{"compound": "LaFe4Al8", "space_group": "I4/mmm", "system": "-2.25% (001) biaxial strain", "method": "PBEsol", "strain normal to the (001) plane [%]": 0.944}
{"compound": "ZnPbSn2O6", "space_group": "R3", "method": "PBEsol", "mean electron effective mass [m_e]": 0.49}
{"compound": "MnFe4Pt3Pd4", "space_group": "Pmmm", "method": "PBEsol", "remark": "not the ground state", "lattice constant a [Å]": 3.734, "lattice constant b [Å]": 3.860, "lattice constant c [Å]": 11.43, "density [g/cm³]": 12.99, "mean distance to the nearest neighbour [Å]": 2.644, "shortest distance from Pd to its first shell of neighbours [Å]": 2.611}
{"compound": "TaSe2", "space_group": "Fmm2", "system": "+1% (010) biaxial strain", "method": "r2SCAN+D3(BJ)", "density of states within about 0.2 eV of the Fermi level [states/eV per atom]": 0.786, "mean Fermi velocity [10⁵ m/s]": 2.670, "energy relative to the unstrained cell [meV/atom]": 3.064, "mean in-plane stress, positive in tension [GPa]": 2.145}